According to GGA-PBEsol, Zr3V3C [Fd-3m] has a net magnetic moment μ of 0.00 μ_B/atom.
According to optB86b-vdW, silicon monoselenide [R3m] has a cell volume per atom of 21.0 Å³/atom.
According to r2SCAN+U+rVV10, Fe3In4MnO12 [Pmma] has an energy lowering from the most stable collinear to a spiral spin structure of 5.4 meV per magnetic atom, a spin-spiral rotation angle per unit length of 224 ° per nm, a modulation period of the spiral spin structure of 16 angstrom and a deviation from collinearity of the nearest mutually rotated spins in the spin spiral of 75 deg.
According to r²SCAN, N4Y5 [P-3m1] has a formation energy from the elements of -1.73 eV atom⁻¹.
At the r²SCAN level, MgRu5 [P-6m2] shows a net magnetic moment μ of 0.00 μ_B/atom.
At the r²SCAN level, ZrTa2O7 [P21/c] shows a calculated density of 7.84 g/cm^3, a decomposition energy ΔEd (compound minus competing phases) of 15 meV atom⁻¹ and a cohesion energy of 7.42 eV atom⁻¹.
According to r2SCAN+U, MnFeVO5 [Cmc21] has a cell volume per atom of 13.1 Å³/atom.
According to r²SCAN, lithium metaborate [P4_12_12] has a net magnetic moment μ of 0.00 μ_B/atom.
According to r²SCAN, C2CoTa4 [Cmcm] has a net magnetic moment μ of 0.00 μ_B/atom.
According to r2SCAN+rVV10, BrCoF [Pmn2_1] has a formation energy from the elements of -1.29 eV atom⁻¹.
At the PBEsol+DMFT at 600 K with a fixed double counting level, BCo4La [P6/mmm] (double counting: fixed, bands: pbesol, kelvin: 600) shows a share of the density of states projected onto magnetic ions at the poorer gap edge in dynamical mean-field theory (0 if there is no gap or a wide band sets it) of 0.00 %.
According to r2SCAN+rVV10, Bi2HfO6Pd [P1] has a calculated density of 9.04 g/cm^3, a decomposition energy ΔEd (compound minus competing phases) of 163 meV atom⁻¹ and a cohesion energy of 5.13 eV atom⁻¹.
According to r²SCAN, Be4CMo2N4 [R3m] has a cell volume per atom of 8.2 Å³/atom.
At the r2SCAN+U level, ZnO2 [Pa-3] shows a calculated density of 5.59 g/cm^3. When it is measured, the density is 5.5 g/cm³.
At the r2SCAN+DMFT at 600 K with a fixed double counting level, Co2GaTi [I4/mmm] (double counting: fixed, bands: r2scan, kelvin: 600) shows a share of the density of states projected onto magnetic ions at the poorer gap edge in dynamical mean-field theory (0 if there is no gap or a wide band sets it) of 0.00 %.
At the GGA-PBEsol level, the (113) Ca3Mn8NaSi8 surface [P4/mmm] shows a WF of 3.77 eV.